Computed values

1. Hf3In2Ga [I4mm]: r²SCAN (remark: the magnetic order is undecided) magnetic moment per atom 0.0 μB per atom